tetragonal Al2 Mo1 Pt1 [P4/mmm, #123] by DFT-LDA (remark: doubtful: differences from other cells or methods may come from unequal k-meshes, smearings or other settings) -> G_Hill 70.07 GPa, Young's modulus E in the Hill approximation 188.7 GPa, c11 294.8 GPa, c12 143.3 GPa, c13 189.9 GPa, c33 215.0 GPa
orthorhombic N2 O1 Ti2 [Cmc2_1, #36] by r²SCAN -> G_Hill 30.56 GPa, Young's modulus E in the Hill approximation 82.53 GPa, Poisson's ratio ν_H in the Hill approximation 0.350, longitudinal sound velocity v_l (polycrystalline) 6.849 km/s, aggregate shear-wave velocity V_S 3.288 km/s